Computed values

Calculations on interstitial Cu in CdSb2 [I4122] with the study of a defect (r²SCAN+rVV10, against HSE06's band edges) yield a defect's formation energy in mid-gap, under the growth that favours it of 0.15 eV and an interstitial's formation energy in mid-gap, from its element of 0.15 eV.
Calculations on TiTe₇S₁₆ [R3̄m] with HSE06+D3 yield a calculated band gap of 0.93 eV.